Ti2TaPt [#40] | r2SCAN | ⟨V_Bader⟩(Ti): 10.9 Å³ | ⟨V_Bader⟩(Ta): 17.5 Å³ | ⟨V_Bader⟩(Pt): 25.6 Å³
Na3Ce2MnS6 [#12] | r2SCAN | ω_p: 0.17 eV | rms band velocity at the Fermi level: 0.15 ×10⁵ m/s | bulk resistivity × electron mean free path: 251 ×10⁻¹⁶ Ω m² | plasma frequency along the direction where it is lowest: 0.05 eV | largest intraband plasma frequency: 0.21 eV | ρλ along the most favorable axis: 170 ×10⁻¹⁶ Ω m²